Relaxed structures from a DFT study of Na at the coincidence interface of Cu(111) with N-terminated TiN(111)

They can include metastable forms and reference structures, such as a clean host or a free molecule. Learned potentials proposed many of the starting structures, and made any amorphous part.

A periodic cell (Cu83N36NaTi27), relaxed in r2SCAN with the first 30 atoms held:
147
Lattice="7.5849 4.3791 0 -7.5849 4.3791 0 0 0 22.9093" pbc="T T T"
Ti -0.851 1.461 18.439
Ti -3.37 2.925 18.439
Ti 1.687 2.925 18.439
Ti -5.907 4.39 18.439
Ti -0.851 4.391 18.439
Ti 4.206 4.391 18.439
Ti -3.379 5.839 18.439
Ti 1.677 5.84 18.439
Ti -0.841 7.304 18.439
N -5.062 2.926 19.383
N -0.005 2.925 19.383
N 5.052 2.926 19.383
N -0.005 0.006 19.515
N -2.533 1.466 19.525
N 2.523 1.466 19.525
N -2.533 4.385 19.515
N 2.523 4.385 19.515
N -0.005 5.845 19.525
Cu -1.255 0.756 21.129
Cu -2.557 2.927 21.129
Cu 2.499 2.927 21.129
Cu -6.315 5.093 21.129
Cu -3.784 5.135 21.129
Cu -1.259 5.093 21.129
Cu 1.273 5.135 21.129
Cu 3.798 5.093 21.129
Cu -0.029 7.306 21.129
Cu -5.062 2.926 21.278
Cu -0.005 2.925 21.278
Cu 5.052 2.926 21.278
Cu -1.35 2.192 0.303
Cu 1.197 2.181 0.314
Cu 3.706 2.194 0.302
Cu -5.124 4.393 0.309
Cu -2.601 4.382 0.263
Cu -0.068 4.394 0.308
Cu 2.456 4.38 0.263
Cu 4.99 4.394 0.31
Cu 7.511 4.381 0.264
Cu -1.331 6.559 0.314
Cu 1.179 6.572 0.303
Cu 3.725 6.56 0.316
Cu -1.408 3.653 2.348
Cu -0.141 1.454 2.351
Cu 2.389 1.46 2.366
Cu -3.928 3.651 2.356
Cu 1.127 3.651 2.353
Cu 3.65 3.654 2.352
Cu 6.185 3.65 2.356
Cu -2.673 5.837 2.35
Cu -0.139 5.839 2.366
Cu 2.388 5.832 2.353
Cu 4.917 5.84 2.37
Cu 1.122 8.031 2.351
Cu 1.062 0.726 4.411
Cu -2.732 2.919 4.414
Cu -0.206 2.917 4.403
Cu 2.324 2.92 4.405
Cu 4.852 2.922 4.411
Cu -3.997 5.108 4.412
Cu -1.475 5.112 4.402
Cu 1.062 5.106 4.411
Cu 3.592 5.109 4.419
Cu 6.122 5.107 4.412
Cu -0.202 7.296 4.412
Cu 2.327 7.291 4.407
Cu -0.282 4.386 6.441
Cu -1.535 2.185 6.468
Cu 0.998 2.187 6.457
Cu 3.518 2.189 6.459
Cu -5.317 4.361 6.457
Cu -2.801 4.38 6.463
Cu 2.266 4.374 6.457
Cu 4.805 4.387 6.473
Cu 7.326 4.371 6.464
Cu -1.536 6.572 6.47
Cu 0.996 6.556 6.469
Cu 3.528 6.566 6.486
Cu 2.183 1.424 8.509
Cu -0.324 1.457 8.509
Cu -1.612 3.648 8.506
Cu 0.911 3.666 8.476
Cu 3.483 3.652 8.505
Cu 6.024 3.657 8.543
Cu -2.895 5.841 8.519
Cu -0.368 5.842 8.538
Cu 2.192 5.801 8.531
Cu 0.944 7.993 8.517
Cu -4.103 3.644 8.555
Cu 4.715 5.844 8.573
Cu 0.794 0.62 10.535
Cu -0.452 2.918 10.477
Cu 4.747 2.915 10.493
Cu 0.797 5.175 10.544
Cu 2.186 7.278 10.506
Cu -4.225 5.087 10.601
Cu -1.717 5.084 10.554
Cu 3.388 5.107 10.604
Cu 5.898 5.11 10.583
Cu -2.905 2.904 10.715
Cu -0.374 7.27 10.704
Na 2.035 2.911 10.78
N -2.487 1.458 12.292
N 0.067 2.92 12.335
N -7.55 4.389 12.287
N -2.487 4.383 12.287
N 2.59 4.415 12.331
N -4.991 5.805 12.336
N 0.041 5.834 12.29
N -5.016 2.922 12.38
N -2.5 7.301 12.372
Ti 0.901 1.455 13.334
Ti -1.626 2.923 13.315
Ti 0.9 4.389 13.336
Ti 5.941 4.388 13.343
Ti -1.643 5.835 13.333
Ti 0.884 7.303 13.32
Ti 3.42 2.922 13.365
Ti -4.168 4.38 13.366
Ti 3.417 5.843 13.363
N -0.812 1.464 14.66
N -3.329 2.922 14.674
N 1.715 2.923 14.666
N -5.874 4.38 14.672
N -0.812 4.383 14.659
N 4.245 4.385 14.676
N -3.339 5.84 14.675
N 1.711 5.845 14.672
N -0.812 7.302 14.661
Ti -2.504 1.465 15.895
Ti -5.037 2.924 15.899
Ti 0.022 2.923 15.889
Ti -7.565 4.382 15.891
Ti -2.503 4.382 15.894
Ti 2.548 4.381 15.899
Ti -5.038 5.845 15.9
Ti 0.019 5.845 15.89
Ti -2.506 7.303 15.897
N 0.855 1.464 17.119
N -1.674 2.924 17.119
N 3.381 2.924 17.122
N -4.2 4.384 17.12
N 0.854 4.385 17.118
N 5.914 4.385 17.12
N -1.671 5.844 17.12
N 3.385 5.844 17.12
N 0.853 7.303 17.118

A periodic cell (Cu83N36NaTi27), relaxed in r2SCAN with the first 30 atoms held:
147
Lattice="7.5849 4.3791 0 -7.5849 4.3791 0 0 0 22.9093" pbc="T T T"
Ti -0.851 1.461 18.439
Ti -3.37 2.925 18.439
Ti 1.687 2.925 18.439
Ti -5.907 4.39 18.439
Ti -0.851 4.391 18.439
Ti 4.206 4.391 18.439
Ti -3.379 5.839 18.439
Ti 1.677 5.84 18.439
Ti -0.841 7.304 18.439
N -5.062 2.926 19.383
N -0.005 2.925 19.383
N 5.052 2.926 19.383
N -0.005 0.006 19.515
N -2.533 1.466 19.525
N 2.523 1.466 19.525
N -2.533 4.385 19.515
N 2.523 4.385 19.515
N -0.005 5.845 19.525
Cu -1.255 0.756 21.129
Cu -2.557 2.927 21.129
Cu 2.499 2.927 21.129
Cu -6.315 5.093 21.129
Cu -3.784 5.135 21.129
Cu -1.259 5.093 21.129
Cu 1.273 5.135 21.129
Cu 3.798 5.093 21.129
Cu -0.029 7.306 21.129
Cu -5.062 2.926 21.278
Cu -0.005 2.925 21.278
Cu 5.052 2.926 21.278
Cu -1.283 2.192 0.309
Cu 1.263 2.181 0.309
Cu 3.773 2.191 0.309
Cu -5.056 4.392 0.31
Cu -2.535 4.381 0.265
Cu 0.001 4.392 0.309
Cu 2.524 4.381 0.266
Cu 5.057 4.393 0.31
Cu 7.579 4.38 0.264
Cu -1.264 6.56 0.309
Cu 1.246 6.57 0.31
Cu 3.793 6.56 0.31
Cu -0.006 1.453 2.354
Cu 2.52 1.46 2.367
Cu 1.264 3.65 2.353
Cu -3.795 3.65 2.357
Cu -1.274 3.651 2.353
Cu 3.786 3.651 2.357
Cu -2.537 5.834 2.357
Cu -0.006 5.836 2.367
Cu 2.522 5.834 2.358
Cu 5.052 5.839 2.367
Cu -1.265 8.027 2.356
Cu 1.256 8.029 2.358
Cu -2.534 2.917 4.413
Cu -0.005 2.916 4.407
Cu 2.525 2.918 4.413
Cu 5.052 2.916 4.422
Cu -6.326 5.104 4.414
Cu -3.805 5.11 4.412
Cu -1.271 5.106 4.413
Cu 1.261 5.105 4.414
Cu 3.796 5.11 4.411
Cu 6.317 5.104 4.413
Cu -0.005 7.285 4.411
Cu 2.524 7.294 4.425
Cu -2.554 4.386 6.441
Cu 2.547 4.387 6.442
Cu -0.003 8.727 6.44
Cu -3.787 2.186 6.487
Cu -1.271 2.183 6.465
Cu 1.264 2.182 6.464
Cu 3.779 2.187 6.487
Cu -5.066 4.382 6.488
Cu -0.003 4.378 6.465
Cu 5.061 4.381 6.487
Cu -1.266 6.553 6.486
Cu 1.256 6.554 6.489
Cu -0.006 1.39 8.459
Cu -3.794 3.652 8.534
Cu -1.319 3.676 8.46
Cu 1.317 3.671 8.46
Cu 3.796 3.663 8.533
Cu -2.552 5.826 8.533
Cu 2.533 5.827 8.534
Cu -1.252 8.005 8.532
Cu 1.252 8.017 8.535
Cu -2.505 1.469 8.598
Cu 2.497 1.467 8.599
Cu -0.002 5.8 8.598
Na -0.004 2.91 10.487
Cu -2.531 7.29 10.487
Cu 2.525 7.291 10.485
Cu 2.617 2.923 10.643
Cu 6.282 5.013 10.642
Cu -3.821 5.093 10.629
Cu 3.794 5.126 10.631
Cu -1.325 5.173 10.644
Cu 0.016 7.271 10.629
Cu -2.589 2.921 10.663
Cu -6.306 5.045 10.663
Cu 1.298 5.143 10.66
N -0.004 0.017 12.242
N -2.519 4.378 12.242
N 2.517 4.376 12.241
N -2.518 1.471 12.25
N 2.514 1.47 12.251
N -0.001 5.83 12.251
N -5.058 2.923 12.382
N 5.055 2.924 12.386
N -0.002 2.925 12.542
Ti 3.368 2.924 13.345
Ti -4.211 4.392 13.33
Ti 5.897 4.386 13.346
Ti -1.687 5.844 13.344
Ti 3.373 5.837 13.329
Ti 0.832 7.304 13.329
Ti 0.846 1.456 13.355
Ti -1.697 2.925 13.355
Ti 0.846 4.394 13.355
N -0.851 1.457 14.682
N -3.376 2.925 14.661
N 1.692 2.925 14.682
N -5.901 4.383 14.661
N -0.85 4.392 14.682
N 4.209 4.387 14.653
N -3.376 5.841 14.653
N 1.683 5.846 14.661
N -0.842 7.304 14.654
Ti 2.531 1.461 15.891
Ti -5.06 2.925 15.891
Ti -0.004 2.925 15.905
Ti 5.053 2.925 15.883
Ti -2.538 4.389 15.891
Ti 2.532 4.388 15.891
Ti 7.581 4.377 15.891
Ti 5.047 5.839 15.892
Ti -0.004 5.852 15.891
N 0.841 1.463 17.118
N -1.693 2.925 17.118
N 3.365 2.925 17.117
N -4.217 4.386 17.121
N 0.84 4.388 17.118
N 5.896 4.387 17.117
N -1.688 5.843 17.117
N 3.368 5.844 17.121
N 0.838 7.304 17.12

A periodic cell (Cu83N36NaTi27), relaxed in r2SCAN with the first 30 atoms held:
147
Lattice="7.5849 4.3791 0 -7.5849 4.3791 0 0 0 22.9093" pbc="T T T"
Ti -0.851 1.461 18.439
Ti -3.37 2.925 18.439
Ti 1.687 2.925 18.439
Ti -5.907 4.39 18.439
Ti -0.851 4.391 18.439
Ti 4.206 4.391 18.439
Ti -3.379 5.839 18.439
Ti 1.677 5.84 18.439
Ti -0.841 7.304 18.439
N -5.062 2.926 19.383
N -0.005 2.925 19.383
N 5.052 2.926 19.383
N -0.005 0.006 19.515
N -2.533 1.466 19.525
N 2.523 1.466 19.525
N -2.533 4.385 19.515
N 2.523 4.385 19.515
N -0.005 5.845 19.525
Cu -1.255 0.756 21.129
Cu -2.557 2.927 21.129
Cu 2.499 2.927 21.129
Cu -6.315 5.093 21.129
Cu -3.784 5.135 21.129
Cu -1.259 5.093 21.129
Cu 1.273 5.135 21.129
Cu 3.798 5.093 21.129
Cu -0.029 7.306 21.129
Cu -5.062 2.926 21.278
Cu -0.005 2.925 21.278
Cu 5.052 2.926 21.278
Cu -0.004 0.005 0.262
Cu -1.283 2.196 0.31
Cu 1.264 2.184 0.308
Cu 3.775 2.195 0.308
Cu -5.055 4.395 0.308
Cu -2.535 4.384 0.263
Cu 0 4.396 0.31
Cu 2.523 4.383 0.263
Cu 5.059 4.396 0.309
Cu -1.263 6.564 0.309
Cu 1.247 6.572 0.31
Cu 3.792 6.562 0.31
Cu -2.534 1.465 2.373
Cu -0.008 1.462 2.353
Cu 2.523 1.465 2.362
Cu -6.327 3.655 2.353
Cu -3.794 3.654 2.352
Cu -1.279 3.661 2.352
Cu 1.261 3.656 2.352
Cu 3.787 3.657 2.353
Cu 6.328 3.66 2.351
Cu -2.533 5.842 2.353
Cu -0.006 5.844 2.373
Cu 2.522 5.831 2.352
Cu -1.261 0.741 4.424
Cu 1.26 0.736 4.402
Cu -2.538 2.928 4.423
Cu -0.023 2.937 4.394
Cu 2.526 2.927 4.402
Cu 5.074 2.938 4.394
Cu -3.794 5.114 4.402
Cu -1.272 5.119 4.423
Cu 1.261 5.108 4.423
Cu 3.791 5.108 4.424
Cu 0.005 7.308 4.423
Cu 2.526 7.282 4.394
Cu 1.224 2.218 6.415
Cu 3.83 2.219 6.416
Cu -5.057 4.343 6.415
Cu 0.018 0.018 6.484
Cu -1.281 2.206 6.484
Cu -2.549 4.397 6.485
Cu -0.015 4.395 6.481
Cu 2.528 4.363 6.485
Cu 5.072 4.396 6.482
Cu -1.25 6.584 6.481
Cu 1.263 6.558 6.482
Cu 3.791 6.558 6.483
Cu -0.073 1.451 8.547
Cu -3.747 3.602 8.546
Cu -1.267 3.663 8.549
Cu 1.242 3.715 8.543
Cu 3.815 3.724 8.546
Cu 6.326 3.654 8.55
Cu -2.469 5.834 8.544
Cu 2.521 5.839 8.55
Cu 1.222 7.987 8.543
Cu -2.53 1.467 8.591
Na 2.526 1.466 8.561
Cu -0.002 5.846 8.587
Cu 0.019 2.911 10.495
Cu 5.031 2.913 10.495
Cu -5.058 2.95 10.495
Cu -2.496 2.919 10.65
Cu -1.268 5.131 10.649
Cu 1.247 5.107 10.648
Cu 6.293 5.088 10.65
Cu 0.011 7.296 10.648
Cu 1.225 0.733 10.722
Cu 2.541 2.955 10.722
Cu -3.779 5.087 10.723
Cu 3.777 5.149 10.65
N -2.529 1.464 12.267
N 2.527 1.464 12.261
N -2.523 4.378 12.273
N 2.529 4.393 12.273
N 7.575 4.381 12.274
N -0.001 5.843 12.263
N -5.057 2.926 12.396
N 0 2.922 12.396
N 5.053 2.924 12.396
Ti -1.692 2.925 13.341
Ti 0.843 4.389 13.34
Ti 5.9 4.39 13.342
Ti -1.685 5.841 13.34
Ti 3.372 5.841 13.342
Ti 0.838 7.304 13.339
Ti 0.843 1.462 13.359
Ti 3.366 2.926 13.358
Ti -4.213 4.389 13.36
N -0.847 1.463 14.667
N -3.371 2.924 14.667
N 1.684 2.926 14.666
N -5.903 4.384 14.666
N -0.846 4.386 14.665
N 4.21 4.386 14.667
N -3.374 5.843 14.666
N 1.681 5.843 14.665
N -0.843 7.303 14.666
Ti -0.002 0.004 15.893
Ti -2.532 1.465 15.891
Ti 2.525 1.465 15.895
Ti -5.061 2.926 15.892
Ti -0.001 2.925 15.892
Ti 5.052 2.923 15.892
Ti -2.531 4.386 15.893
Ti 2.524 4.384 15.892
Ti -0.003 5.844 15.891
N 0.84 1.464 17.12
N -1.691 2.925 17.118
N 3.366 2.925 17.12
N -4.216 4.386 17.12
N 0.839 4.387 17.119
N 5.896 4.387 17.118
N -1.687 5.844 17.119
N 3.369 5.843 17.119
N 0.837 7.303 17.119

A periodic cell (Cu83N36NaTi27), relaxed in r2SCAN with the first 30 atoms held:
147
Lattice="7.5849 4.3791 0 -7.5849 4.3791 0 0 0 22.9093" pbc="T T T"
Ti -0.851 1.461 18.439
Ti -3.37 2.925 18.439
Ti 1.687 2.925 18.439
Ti -5.907 4.39 18.439
Ti -0.851 4.391 18.439
Ti 4.206 4.391 18.439
Ti -3.379 5.839 18.439
Ti 1.677 5.84 18.439
Ti -0.841 7.304 18.439
N -5.062 2.926 19.383
N -0.005 2.925 19.383
N 5.052 2.926 19.383
N -0.005 0.006 19.515
N -2.533 1.466 19.525
N 2.523 1.466 19.525
N -2.533 4.385 19.515
N 2.523 4.385 19.515
N -0.005 5.845 19.525
Cu -1.255 0.756 21.129
Cu -2.557 2.927 21.129
Cu 2.499 2.927 21.129
Cu -6.315 5.093 21.129
Cu -3.784 5.135 21.129
Cu -1.259 5.093 21.129
Cu 1.273 5.135 21.129
Cu 3.798 5.093 21.129
Cu -0.029 7.306 21.129
Cu -5.062 2.926 21.278
Cu -0.005 2.925 21.278
Cu 5.052 2.926 21.278
Cu -0.004 0.006 0.265
Cu -1.28 2.198 0.307
Cu 1.265 2.185 0.308
Cu 3.773 2.197 0.308
Cu -5.056 4.397 0.311
Cu -2.534 4.388 0.265
Cu 0.001 4.398 0.308
Cu 2.524 4.386 0.263
Cu 5.059 4.399 0.309
Cu -1.265 6.565 0.311
Cu 1.245 6.574 0.308
Cu 3.794 6.566 0.31
Cu 1.265 3.661 2.348
Cu -2.524 1.475 2.365
Cu -0.004 1.464 2.354
Cu 2.523 1.468 2.368
Cu -6.328 3.653 2.354
Cu -3.792 3.66 2.36
Cu -1.272 3.664 2.353
Cu 3.788 3.663 2.353
Cu 6.321 3.661 2.36
Cu -2.542 5.849 2.354
Cu -0.007 5.85 2.368
Cu 2.525 5.845 2.353
Cu -1.257 0.747 4.423
Cu -5.057 2.927 4.425
Cu -2.523 2.938 4.423
Cu 0 2.934 4.403
Cu 2.529 2.933 4.404
Cu 5.051 2.937 4.426
Cu -6.322 5.101 4.398
Cu -3.8 5.125 4.425
Cu -1.285 5.134 4.397
Cu 1.263 5.124 4.404
Cu 3.812 5.135 4.393
Cu -0.002 7.306 4.425
Cu 1.267 2.161 6.421
Cu -0.037 4.422 6.42
Cu 2.575 4.422 6.405
Cu 0.005 0.003 6.472
Cu -3.77 2.212 6.479
Cu -1.244 2.219 6.496
Cu 3.77 2.216 6.5
Cu -5.056 4.388 6.486
Cu -2.537 4.406 6.472
Cu 5.074 4.412 6.48
Cu -1.272 6.588 6.487
Cu 1.26 6.562 6.498
Cu -6.324 3.681 8.545
Cu -3.777 3.67 8.546
Na 1.296 3.683 8.535
Cu 3.865 3.679 8.54
Cu 6.336 3.67 8.545
Cu -2.529 5.846 8.547
Cu 2.565 5.912 8.535
Cu -0.031 1.421 8.55
Cu -2.521 1.484 8.586
Cu -1.323 3.68 8.551
Cu -5.02 5.804 8.6
Cu -0.026 5.916 8.603
Cu -5.066 2.95 10.503
Cu -0.076 2.895 10.531
Cu -2.515 7.296 10.505
Cu 1.248 0.795 10.635
Cu -1.253 5.128 10.637
Cu 3.755 5.13 10.616
Cu -2.539 2.921 10.655
Cu 2.591 2.913 10.722
Cu -3.793 5.095 10.655
Cu 6.277 5.091 10.652
Cu 1.257 5.153 10.735
Cu 0.02 7.337 10.653
N -0.001 0.001 12.255
N 2.524 1.459 12.277
N -2.532 4.381 12.256
N 2.524 4.376 12.259
N -0.01 5.839 12.279
N 5.053 5.838 12.259
N 0.003 2.924 12.415
N 5.048 2.92 12.4
N 2.523 7.3 12.398
Ti 0.842 1.455 13.345
Ti -1.695 2.922 13.34
Ti -4.216 4.388 13.34
Ti 5.899 4.386 13.338
Ti -1.687 5.835 13.337
Ti 3.371 5.834 13.336
Ti 0.832 7.302 13.343
Ti 3.365 2.921 13.368
Ti 0.842 4.386 13.363
N -0.85 1.46 14.664
N -3.373 2.922 14.663
N 1.682 2.921 14.671
N -5.904 4.383 14.665
N -0.85 4.383 14.667
N 4.209 4.385 14.664
N -3.376 5.838 14.666
N 1.682 5.841 14.665
N -0.846 7.302 14.664
Ti -0.005 0.003 15.891
Ti 2.522 1.462 15.896
Ti -0.004 2.921 15.894
Ti 5.053 2.923 15.892
Ti -2.534 4.384 15.889
Ti 2.524 4.385 15.895
Ti -0.005 5.843 15.893
Ti 5.051 5.839 15.889
Ti 2.523 7.3 15.891
N 0.838 1.462 17.12
N -1.693 2.923 17.117
N 3.365 2.923 17.119
N -4.217 4.385 17.119
N 0.839 4.386 17.119
N 5.896 4.385 17.119
N -1.689 5.842 17.119
N 3.368 5.843 17.119
N 0.836 7.303 17.119

A slab (Cu84N36NaTi27), relaxed in r2SCAN with the first 30 atoms held:
148
Lattice="7.5849 4.3791 0 -7.5849 4.3791 0 0 0 34.14" pbc="T T F"
Ti -0.851 1.46 12.562
Ti -3.37 2.925 12.562
Ti 1.687 2.925 12.562
Ti -5.908 4.39 12.562
Ti -0.851 4.39 12.562
Ti 4.206 4.39 12.562
Ti -3.38 5.839 12.562
Ti 1.677 5.839 12.562
Ti -0.842 7.304 12.562
N -5.062 2.925 13.506
N -0.005 2.925 13.506
N 5.052 2.925 13.506
N -0.005 0.006 13.638
N -2.534 1.465 13.649
N 2.523 1.465 13.649
N -2.534 4.385 13.638
N 2.523 4.385 13.638
N -0.005 5.844 13.649
Cu -1.256 0.756 15.253
Cu -2.558 2.927 15.253
Cu 2.499 2.927 15.253
Cu -6.316 5.093 15.253
Cu -3.784 5.134 15.253
Cu -1.259 5.093 15.253
Cu 1.273 5.135 15.253
Cu 3.798 5.093 15.253
Cu -0.029 7.306 15.253
Cu -5.062 2.925 15.401
Cu -0.005 2.925 15.401
Cu 5.052 2.925 15.401
Na -0.846 1.461 4.729
N -0.017 0.027 6.484
N -2.509 1.465 6.484
N 2.512 1.465 6.5
N -5.063 2.923 6.489
N -0.017 2.904 6.484
N 5.057 2.935 6.501
N -2.528 4.375 6.5
N 2.522 4.386 6.488
N -0.003 5.845 6.489
Ti 3.366 2.925 7.324
Ti -4.219 4.384 7.324
Ti 0.838 4.385 7.315
Ti -1.69 5.844 7.324
Ti 3.365 5.844 7.315
Ti 0.838 7.304 7.315
Ti 0.85 1.465 7.371
Ti -1.696 2.935 7.37
Ti 5.888 4.374 7.371
N -0.849 1.465 8.843
N -3.375 2.923 8.826
N 1.679 2.926 8.826
N -5.907 4.385 8.826
N -0.847 4.384 8.826
N 4.209 4.388 8.826
N -3.377 5.844 8.827
N 1.68 5.844 8.815
N -0.845 7.306 8.826
Ti -0.004 0.003 10.009
Ti -2.534 1.465 10.009
Ti 2.527 1.464 10.004
Ti -5.061 2.924 9.998
Ti -0.004 2.925 10.01
Ti 5.05 2.921 10.005
Ti -2.535 4.387 10.004
Ti 2.523 4.384 9.997
Ti -0.005 5.844 9.997
N 0.839 1.465 11.239
N -1.69 2.925 11.239
N 3.366 2.925 11.236
N -4.219 4.383 11.236
N 0.838 4.385 11.235
N 5.894 4.383 11.239
N -1.689 5.844 11.236
N 3.365 5.844 11.236
N 0.839 7.302 11.235
Cu -2.534 4.381 17.308
Cu 2.522 4.381 17.308
Cu 7.579 4.381 17.308
Cu -1.283 2.192 17.354
Cu 1.264 2.18 17.354
Cu 3.774 2.192 17.354
Cu -5.055 4.392 17.354
Cu 0.001 4.392 17.354
Cu 5.058 4.392 17.354
Cu -1.264 6.56 17.354
Cu 1.246 6.571 17.354
Cu 3.792 6.56 17.354
Cu -0.009 1.453 19.409
Cu 2.521 1.458 19.424
Cu -3.795 3.649 19.409
Cu 1.262 3.649 19.409
Cu 6.318 3.649 19.409
Cu -1.275 3.65 19.409
Cu 3.782 3.65 19.409
Cu -2.537 5.832 19.409
Cu -0.008 5.837 19.424
Cu 2.519 5.832 19.409
Cu 5.049 5.837 19.424
Cu 1.254 8.029 19.409
Cu 1.256 0.725 21.481
Cu -2.535 2.916 21.481
Cu -0.006 2.915 21.472
Cu 2.522 2.916 21.481
Cu 5.05 2.915 21.472
Cu -3.798 5.104 21.481
Cu -1.272 5.104 21.481
Cu 1.258 5.104 21.481
Cu 3.785 5.104 21.481
Cu 6.315 5.104 21.481
Cu -0.006 7.295 21.481
Cu 2.522 7.294 21.472
Cu -1.271 2.182 23.544
Cu 1.256 2.182 23.544
Cu -5.064 4.371 23.544
Cu -2.536 4.371 23.545
Cu -0.008 4.371 23.544
Cu 2.52 4.371 23.545
Cu 5.049 4.371 23.544
Cu -3.799 6.561 23.544
Cu -1.272 6.561 23.544
Cu 1.257 6.561 23.544
Cu 3.784 6.561 23.544
Cu -0.008 8.75 23.545
Cu -0.006 1.451 25.604
Cu -3.798 3.641 25.604
Cu -1.27 3.641 25.604
Cu 1.258 3.641 25.604
Cu 3.787 3.641 25.604
Cu -5.062 5.83 25.603
Cu -2.534 5.83 25.604
Cu -0.006 5.83 25.603
Cu 2.523 5.83 25.604
Cu 5.051 5.83 25.603
Cu -1.27 8.02 25.604
Cu 1.259 8.02 25.604
Cu -2.536 2.908 27.645
Cu -0.008 2.908 27.646
Cu 2.521 2.908 27.645
Cu -6.329 5.098 27.645
Cu -3.8 5.098 27.645
Cu -1.272 5.098 27.645
Cu 1.256 5.098 27.645
Cu 3.785 5.098 27.645
Cu 6.313 5.098 27.645
Cu -2.536 7.287 27.646
Cu -0.008 7.287 27.645
Cu 2.521 7.287 27.646

A slab (Cu84N36NaTi27), relaxed in r2SCAN with the first 30 atoms held:
148
Lattice="7.5849 4.3791 0 -7.5849 4.3791 0 0 0 34.14" pbc="T T F"
Ti -0.851 1.46 12.562
Ti -3.37 2.925 12.562
Ti 1.687 2.925 12.562
Ti -5.908 4.39 12.562
Ti -0.851 4.39 12.562
Ti 4.206 4.39 12.562
Ti -3.38 5.839 12.562
Ti 1.677 5.839 12.562
Ti -0.842 7.304 12.562
N -5.062 2.925 13.506
N -0.005 2.925 13.506
N 5.052 2.925 13.506
N -0.005 0.006 13.638
N -2.534 1.465 13.649
N 2.523 1.465 13.649
N -2.534 4.385 13.638
N 2.523 4.385 13.638
N -0.005 5.844 13.649
Cu -1.256 0.756 15.253
Cu -2.558 2.927 15.253
Cu 2.499 2.927 15.253
Cu -6.316 5.093 15.253
Cu -3.784 5.134 15.253
Cu -1.259 5.093 15.253
Cu 1.273 5.135 15.253
Cu 3.798 5.093 15.253
Cu -0.029 7.306 15.253
Cu -5.062 2.925 15.401
Cu -0.005 2.925 15.401
Cu 5.052 2.925 15.401
N -0.005 0.006 6.501
N -2.534 1.466 6.501
N 2.523 1.466 6.501
N -5.062 2.925 6.501
N -0.005 2.925 6.501
N 5.051 2.925 6.501
N -2.534 4.385 6.501
N 2.523 4.385 6.501
N -0.005 5.845 6.501
Ti 0.837 1.466 7.309
Ti -1.691 2.925 7.309
Ti 3.366 2.925 7.309
Ti -4.219 4.385 7.309
Ti 0.837 4.385 7.309
Ti 5.894 4.385 7.309
Ti -1.691 5.845 7.309
Ti 3.366 5.845 7.309
Ti 0.837 7.305 7.309
N -0.848 1.465 8.846
N -3.375 2.925 8.846
N 1.681 2.925 8.846
N -5.905 4.385 8.846
N -0.848 4.385 8.846
N 4.208 4.385 8.846
N -3.377 5.844 8.846
N 1.68 5.844 8.846
N -0.847 7.304 8.846
Ti -0.004 0.004 9.992
Ti -2.533 1.464 9.992
Ti 2.524 1.464 9.992
Ti -5.061 2.924 9.993
Ti -0.005 2.924 9.993
Ti 5.052 2.924 9.993
Ti -2.533 4.384 9.992
Ti 2.524 4.384 9.992
Ti -0.005 5.843 9.992
N 0.838 1.465 11.237
N -1.69 2.924 11.236
N 3.366 2.924 11.236
N -4.219 4.384 11.236
N 0.838 4.384 11.236
N 5.894 4.384 11.236
N -1.69 5.844 11.237
N 3.366 5.844 11.236
N 0.838 7.304 11.236
Cu -0.004 0.006 17.308
Cu -2.533 4.386 17.308
Cu 2.524 4.385 17.308
Cu -1.281 2.197 17.354
Cu 1.266 2.185 17.354
Cu 3.776 2.197 17.354
Cu -5.054 4.397 17.353
Cu 0.003 4.396 17.354
Cu 5.059 4.397 17.354
Cu -1.263 6.564 17.354
Cu 1.247 6.576 17.354
Cu 3.793 6.564 17.354
Cu -2.535 1.468 19.423
Cu -0.006 1.462 19.407
Cu 2.525 1.468 19.423
Cu -6.329 3.659 19.407
Cu -3.793 3.659 19.408
Cu -1.273 3.659 19.408
Cu 1.265 3.657 19.408
Cu 3.784 3.66 19.408
Cu 6.32 3.657 19.407
Cu -2.534 5.841 19.409
Cu -0.005 5.844 19.423
Cu 2.521 5.841 19.409
Cu -1.269 0.739 21.475
Cu 1.262 0.739 21.476
Cu -5.06 2.928 21.471
Cu -2.535 2.93 21.482
Cu -0.003 2.927 21.471
Cu 2.528 2.93 21.482
Cu 5.054 2.928 21.471
Cu -3.792 5.118 21.483
Cu -1.269 5.113 21.483
Cu 1.262 5.113 21.483
Cu 3.785 5.118 21.483
Cu -0.003 7.305 21.475
Cu -0.004 0.008 23.526
Cu -3.803 2.201 23.549
Cu -1.272 2.201 23.538
Cu 1.264 2.2 23.539
Cu 3.795 2.202 23.55
Cu -5.056 4.39 23.539
Cu -0.004 4.381 23.549
Cu 5.049 4.39 23.539
Cu -1.268 6.572 23.539
Cu 1.261 6.573 23.539
Cu -2.533 4.387 23.558
Cu 2.524 4.387 23.558
Cu -2.535 1.475 25.598
Cu 0 1.472 25.578
Cu 2.534 1.474 25.599
Cu -6.32 3.659 25.579
Cu -3.797 3.662 25.621
Cu -1.264 3.655 25.62
Cu 1.263 3.655 25.62
Cu 3.797 3.663 25.621
Cu 6.319 3.659 25.579
Cu 0 5.842 25.599
Cu -2.524 5.852 25.621
Cu 2.524 5.852 25.62
Cu -1.27 0.742 27.615
Cu 1.265 0.742 27.617
Cu -0.002 7.305 27.617
Cu -5.073 2.938 27.672
Cu -2.534 2.927 27.664
Cu -0.002 2.912 27.672
Cu 2.529 2.927 27.664
Cu 5.069 2.938 27.672
Cu -3.796 5.123 27.664
Cu -1.263 5.117 27.664
Cu 1.258 5.117 27.664
Cu 3.79 5.123 27.664
Na -0.007 0.016 30.062
